Computed values

We ran TM on BInSb2 (space group #115) (uniaxial strain ε = +2% along [100]) and found that its calculated band gap is 0.00 eV. When BiGa2Al3As6 (space group P3m1) is calculated with PBEsol (remark: without LO-TO splitting), the ω_max(Γ) is 353 cm-1. When MgIn2ZnF6 (space group Fm-3m) is calculated with PBEsol, the static dielectric constant κ is 78.3. We ran SevenNet-0 (machine-learned potential) on Ba2InO6Ru (space group #225) (+1.5% biaxial (111) strain at constant perpendicular cell length) (remark: not the ground state) and found that its frequency of the lowest Γ-point optical mode (negative values denote imaginary frequencies) is -55.67 cm-1. When MgIn2S4 (space group I-4) is calculated with r2SCAN, the formation energy is -1.03 eV per atom. When AgCuSiTe4Zn (space group #82) is calculated with LDA, the excess enthalpy over a mechanical mixture of I-42m Cu2ZnSiTe4 and I-42m Ag2ZnSiTe4 is 2.119 meV per atom. When SrZn2InSi (space group I4mm) is calculated with HSE06 (remark: doubtful: it includes the strain energy of another functional's geometry), the formation energy is -0.29 eV per atom. When As2Ga4PSb (space group #121) is calculated with PBEsol, the cell volume per atom is 23.3 Å3/atom.